Computed values

Q: What does DFT-r2SCAN give for ZnNa2GeS4 [I-4, tetragonal]?
A: The hydrogenic donor ionization energy E_D is 90.1 meV, the effective Bohr radius of a hydrogenic donor is 10.0 Å and the effective static dielectric constant seen by a point charge is 8.2.

Task: estimate the DFT-r2SCAN result for Cu2AgPS4 [Pmn2_1, orthorhombic].
Answer: hydrogenic donor ionization energy E_D 40.2 meV, effective Bohr radius of a hydrogenic donor 18.8 Å and effective static dielectric constant seen by a point charge 9.5

Q: What does DFT-r2SCAN give for ZrSnO4 [Cmmm]?
A: The hydrogenic donor ionization energy E_D is 21.3 meV, the effective Bohr radius of a hydrogenic donor is 18.3 Å and the effective static dielectric constant seen by a point charge is 18.3.

Q: What does DFT-r2SCAN give for Sn5TiO12 [Cmmm, orthorhombic]?
A: The hydrogenic donor ionization energy E_D is 21.1 meV, the effective Bohr radius of a hydrogenic donor is 20.6 Å and the effective static dielectric constant seen by a point charge is 16.4.

Q: What does DFT-r2SCAN give for zinc-blende ZnS [F-43m]?
A: The hydrogenic donor ionization energy E_D is 40.0 meV, the effective Bohr radius of a hydrogenic donor is 21.1 Å and the effective static dielectric constant seen by a point charge is 8.5.

Task: estimate the r²SCAN+rVV10 result for Cd2MgTe3 [Cc, monoclinic].
Answer: hydrogenic donor ionization energy E_D 23.6 meV, effective Bohr radius of a hydrogenic donor 33.3 Å and effective static dielectric constant seen by a point charge 9.2

Task: estimate the r²SCAN+rVV10 result for Al2Ca3P4 [C2/c, monoclinic].
Answer: hydrogenic donor ionization energy E_D 68.8 meV, effective Bohr radius of a hydrogenic donor 6.7 Å and effective static dielectric constant seen by a point charge 15.8

Task: estimate the r²SCAN+rVV10 result for AlZnSbTe [R3m, rhombohedral].
Answer: hydrogenic donor ionization energy E_D 17.1 meV, effective Bohr radius of a hydrogenic donor 38.1 Å and effective static dielectric constant seen by a point charge 11.1

Task: estimate the DFT-r2SCAN result for CuBi2KS4 [Cmc2_1, orthorhombic].
Answer: hydrogenic donor ionization energy E_D 2.5 meV, effective Bohr radius of a hydrogenic donor 46.6 Å and effective static dielectric constant seen by a point charge 65.4

Task: estimate the DFT-r2SCAN result for MgCdSi2P4 [I-4].
Answer: hydrogenic donor ionization energy E_D 47.1 meV, effective Bohr radius of a hydrogenic donor 13.8 Å and effective static dielectric constant seen by a point charge 11.0

Q: What does r²SCAN+rVV10 give for MgCu2SiTe4 [I-42m, tetragonal]?
A: The hydrogenic donor ionization energy E_D is 43.5 meV, the effective Bohr radius of a hydrogenic donor is 15.4 Å and the effective static dielectric constant seen by a point charge is 10.7.

Task: estimate the r²SCAN+rVV10 result for InZnAsSe [R3m, rhombohedral].
Answer: hydrogenic donor ionization energy E_D 6.0 meV, effective Bohr radius of a hydrogenic donor 96.5 Å and effective static dielectric constant seen by a point charge 12.4

Task: estimate the DFT-r2SCAN result for In2Zn5S8 [I-4m2, tetragonal].
Answer: hydrogenic donor ionization energy E_D 34.4 meV, effective Bohr radius of a hydrogenic donor 22.3 Å and effective static dielectric constant seen by a point charge 9.4

Task: estimate the DFT-r2SCAN result for Ta3Bi7O18 [P1, triclinic].
Answer: hydrogenic donor ionization energy E_D 6.0 meV, effective Bohr radius of a hydrogenic donor 17.3 Å and effective static dielectric constant seen by a point charge 69.6

Q: What does r²SCAN+rVV10 give for Zn2GeSe4 [I-4, tetragonal]?
A: The hydrogenic donor ionization energy E_D is 22.8 meV, the effective Bohr radius of a hydrogenic donor is 30.9 Å and the effective static dielectric constant seen by a point charge is 10.2.

Q: What does r²SCAN+rVV10 give for La2Te2S [Cmc2_1, orthorhombic]?
A: The hydrogenic donor ionization energy E_D is 40.2 meV, the effective Bohr radius of a hydrogenic donor is 11.1 Å and the effective static dielectric constant seen by a point charge is 16.2.

Task: estimate the DFT-r2SCAN result for In2Ca2O5 [Ima2, orthorhombic].
Answer: hydrogenic donor ionization energy E_D 37.3 meV, effective Bohr radius of a hydrogenic donor 14.5 Å and effective static dielectric constant seen by a point charge 13.2

Q: What does r²SCAN+rVV10 give for Cd3BeTe4 [P-43m]?
A: The hydrogenic donor ionization energy E_D is 17.3 meV, the effective Bohr radius of a hydrogenic donor is 40.6 Å and the effective static dielectric constant seen by a point charge is 10.3.

Task: estimate the DFT-r2SCAN result for WSrN3 [P1, triclinic].
Answer: hydrogenic donor ionization energy E_D 129.7 meV, effective Bohr radius of a hydrogenic donor 3.34 Å and effective static dielectric constant seen by a point charge 16.2

Task: estimate the r²SCAN+rVV10 result for TeSe [P1, triclinic].
Answer: hydrogenic donor ionization energy E_D 3.2 meV, effective Bohr radius of a hydrogenic donor 96.2 Å and effective static dielectric constant seen by a point charge 23.7

Task: estimate the DFT-r2SCAN result for Ba3P4 [Fdd2, orthorhombic].
Answer: hydrogenic donor ionization energy E_D 48.5 meV, effective Bohr radius of a hydrogenic donor 9.0 Å and effective static dielectric constant seen by a point charge 16.7

Q: What does r²SCAN+rVV10 give for Sr2Bi2S5 [P-3m1]?
A: The hydrogenic donor ionization energy E_D is 18.8 meV, the effective Bohr radius of a hydrogenic donor is 14.5 Å and the effective static dielectric constant seen by a point charge is 27.1.

Task: estimate the DFT-r2SCAN result for wurtzite-stannite copper cadmium germanium sulfide [Pmn2_1, orthorhombic].
Answer: hydrogenic donor ionization energy E_D 20.1 meV, effective Bohr radius of a hydrogenic donor 34.7 Å and effective static dielectric constant seen by a point charge 10.3

Task: estimate the r²SCAN+rVV10 result for GaInSeS [P-3m1, trigonal].
Answer: hydrogenic donor ionization energy E_D 29.5 meV, effective Bohr radius of a hydrogenic donor 28.3 Å and effective static dielectric constant seen by a point charge 8.6

Q: What does r²SCAN+rVV10 give for tetragonal thallium indium selenide [I4/mcm, tetragonal]?
A: The hydrogenic donor ionization energy E_D is 11.0 meV, the effective Bohr radius of a hydrogenic donor is 25.0 Å and the effective static dielectric constant seen by a point charge is 26.7.

Q: What does DFT-r2SCAN give for Nb2Ba4O9 [P6_3/m, hexagonal]?
A: The hydrogenic donor ionization energy E_D is 110.1 meV, the effective Bohr radius of a hydrogenic donor is 4.14 Å and the effective static dielectric constant seen by a point charge is 17.6.

Task: estimate the DFT-r2SCAN result for chalcopyrite ZnSnP2 [I-42d].
Answer: hydrogenic donor ionization energy E_D 8.5 meV, effective Bohr radius of a hydrogenic donor 66.5 Å and effective static dielectric constant seen by a point charge 12.8

Task: estimate the DFT-r2SCAN result for melilite-type MgBa2Ge2O7.
Answer: hydrogenic donor ionization energy E_D 120.0 meV, effective Bohr radius of a hydrogenic donor 7.5 Å and effective static dielectric constant seen by a point charge 8.5

Q: What does r²SCAN+rVV10 give for BeHg2Te3 [Cc, monoclinic]?
A: The hydrogenic donor ionization energy E_D is 3.4 meV, the effective Bohr radius of a hydrogenic donor is 123.3 Å and the effective static dielectric constant seen by a point charge is 17.3.

Q: What does DFT-r2SCAN give for GaCs3O3 [P2_1/c, monoclinic]?
A: The hydrogenic donor ionization energy E_D is 66.1 meV, the effective Bohr radius of a hydrogenic donor is 10.5 Å and the effective static dielectric constant seen by a point charge is 11.1.

Task: estimate the r²SCAN+rVV10 result for CuInTe2 (copper indium ditelluride) [I-42d, tetragonal].
Answer: hydrogenic donor ionization energy E_D 3.7 meV, effective Bohr radius of a hydrogenic donor 140.5 Å and effective static dielectric constant seen by a point charge 14.0

Q: What does DFT-r2SCAN give for zincite (zinc monoxide)?
A: The hydrogenic donor ionization energy E_D is 35.6 meV, the effective Bohr radius of a hydrogenic donor is 21.9 Å and the effective static dielectric constant seen by a point charge is 9.2.